Crystal	Space group	Theory	Result
tetragonal CaCu2SiS4	I-42m	RS-DDH	computed direct band gap 3.378 eV
orthorhombic Ba4BiSbO8	Cmmm	r2SCANh	computed band gap 2.7 eV